According to r²SCAN+D3(BJ), In substituting for Mo (next to 6 Se) in WMoSe3Te [P3m1] (16.7% In) has a lattice constant a of 3.403 Å, a lattice constant c of 26.48 Å, a mean distance from the doped site to its 6 nearest neighbours of 2.744 Å and a change in volume per atom of 2.121 %. According to DFT (PBEsol), Pt4GeSi3 [#6] has a lattice constant a of 5.622 Å, a lattice constant b of 3.619 Å, a lattice constant c of 5.966 Å, a density of 12.82 g/cm³, a mean distance to the nearest neighbour of 2.428 Å and a β of the conventional cell of 90.18 °. According to DFT (PBEsol), an I substitutional on Cl in LiInAsCl [#160] (1 in 7) has a lattice constant a of 4.234 Å, a lattice constant c of 20.37 Å, a mean distance from the doped site to its 4 nearest neighbours of 2.858 Å and a change in volume per atom of 1.915 %. At the DFT (PBEsol) level, P substituting for S in MgCo2S4 [Fd-3m] (1 in 16) shows a lattice constant a of 9.674 Å, a mean distance from the doped site to its 4 nearest neighbours of 2.287 Å and a change in volume per atom of 0.282 %. According to DFT (LDA), Au2CuSn3 [#36] has a lattice constant a of 4.197 Å, a lattice constant b of 22.18 Å and a lattice constant c of 5.314 Å. At the DFT (r2SCAN) level, a Ca substitutional on Y in MgYAg [#157] (1 in 9) shows a lattice constant a of 7.608 Å, a lattice constant c of 4.235 Å, a mean distance from the doped site to its 11 nearest neighbours of 3.311 Å and a change in volume per atom of 0.574 %. According to DFT (r2SCAN), GeHf2O6 [#21] has a lattice constant a of 5.998 Å, a lattice constant b of 10.03 Å, a lattice constant c of 6.482 Å, a density of 4.475 g/cm³, a mean distance to the nearest neighbour of 1.824 Å and a mean distance from Ge to its 4 nearest neighbours of 1.739 Å. In experiments on Na3Bi (P63/mmc), a = 5.459 Å (Na3As type) and the density is 3.7 g/cm³ (X-ray density). According to DFT (PBEsol), hexagonal Na3Bi [P63/mmc] has a lattice constant a of 5.409 Å, a lattice constant c of 9.624 Å, a density of 3.786 g/cm³, a mean distance to the nearest neighbour of 3.162 Å and a shortest distance between two atoms of 3.123 Å.